Ca2PtPd (P4/mmm) / DFT (r2SCAN) / cell parameter a 4.921 angstrom / length of lattice vector c 3.498 angstrom
Mg3Y2Co2 (Cmmm) / DFT (r2SCAN) / cell parameter a 3.692 angstrom / b 20.95 angstrom / length of lattice vector c 3.902 angstrom
Y2ScTe2 (P4/mbm), Hf substituting for Y, 1 in 12 / DFT (r2SCAN) / cell parameter a 8.089 angstrom / length of lattice vector c 4.007 angstrom / mean distance between the dopant and its 6 nearest neighbours 3.045 angstrom / volumetric strain based on volume per atom -1.378 %
TiNH (P4/nmm) / DFT (r2SCAN) / cell parameter a 3.491 angstrom / length of lattice vector c 4.681 angstrom / density ρ 3.661 g/cm³ / mean nearest-neighbour (NN) spacing 2.067 angstrom / average distance from Ti to its 8 nearest neighbors 2.111 angstrom
Mg2Sc2Ir4B (I4/mmm), substitutional Cd on the Mg site (Cd_Mg), 1 in 8 / DFT (r2SCAN) / cell parameter a 6.018 angstrom / length of lattice vector c 7.573 angstrom / mean distance between the dopant and the closest atom 2.262 angstrom / volumetric strain based on volume per atom 0.497 %
ordered SrMg0.8Zn0.2 (P4/mmm), substitutional Hg on the Zn site (Hg_Zn), 1 in 4 / DFT (r2SCAN) / cell parameter a 4.049 angstrom / length of lattice vector c 21.50 angstrom / mean distance between the dopant and its 8 nearest neighbours 3.435 angstrom / volumetric strain based on volume per atom 0.297 %
Rb3LuF6 (C2/m), substitutional O on the F site (O_F) (3-fold site), 1 in 18 / hybrid DFT (HSE06) / cell parameter a 11.43 angstrom / b 6.650 angstrom / length of lattice vector c 6.712 angstrom / mean distance between the dopant and the closest atom 2.255 angstrom / volumetric strain based on volume per atom 0.440 %
Y2CuS (P21/m) / DFT (r2SCAN) / cell parameter a 3.894 angstrom / b 3.932 angstrom / length of lattice vector c 11.43 angstrom / density ρ 5.263 g/cm³ / mean nearest-neighbour (NN) spacing 2.707 angstrom / average distance from Cu to its 2 nearest neighbors 2.569 angstrom
Zr14VNi12Al3 (P4/m) / DFT (PBEsol) / cell parameter a 7.081 angstrom / length of lattice vector c 9.782 angstrom
V2HfTa2C5 (R3m), substitutional B on the C site (B_C) (next to 3 Hf and 3 Ta), 1 in 20 / DFT (r2SCAN) / cell parameter a 3.116 angstrom / length of lattice vector c 37.69 angstrom / mean distance between the dopant and its 6 nearest neighbours 2.267 angstrom / volumetric strain based on volume per atom 0.507 %
Al4NP2As (Pmm2) / DFT (r2SCAN) / cell parameter a 3.725 angstrom / b 3.731 angstrom / length of lattice vector c 10.28 angstrom
SrPdCuGe2 (I-4m2) / DFT (r2SCAN) / cell parameter a 4.337 angstrom / length of lattice vector c 10.22 angstrom / density ρ 6.962 g/cm³ / mean nearest-neighbour (NN) spacing 2.669 angstrom / separation of the closest pair of atoms 2.503 angstrom
AgCd2InS4 (Cm), substitutional Ga on the Cd site (Ga_Cd) (site 2 of 2), 1 in 8 / DFT (r2SCAN) / cell parameter a 15.11 angstrom / b 4.159 angstrom / length of lattice vector c 7.139 angstrom / mean distance between the dopant and its 4 nearest neighbours 2.344 angstrom / volumetric strain based on volume per atom -0.662 %
Ta4ZnGaC2 (P-6m2), substitutional Sn on the Ga site (Sn_Ga), 1 in 4 / DFT (r2SCAN) / cell parameter a 3.118 angstrom / length of lattice vector c 13.67 angstrom / mean distance between the dopant and its 12 nearest neighbours 2.993 angstrom / volumetric strain based on volume per atom 1.244 %
La3Pd3Ge (Imm2) / DFT (r2SCAN) / cell parameter a 4.187 angstrom / b 4.348 angstrom / length of lattice vector c 19.07 angstrom / density ρ 7.734 g/cm³ / mean nearest-neighbour (NN) spacing 2.817 angstrom / separation of the closest pair of atoms 2.487 angstrom
Sr2Ca6RhAg (Fm-3m), substitutional Ba on the Sr site (Ba_Sr), 1 in 8 / DFT (r2SCAN) / cell parameter a 11.62 angstrom / mean distance between the dopant and its 12 nearest neighbours 4.147 angstrom / volumetric strain based on volume per atom 0.279 %